According to PBEsol, the lead cadmium selenide PbCdSe2 (P3m1, trigonal) has a formation energy of -0.40 eV/atom.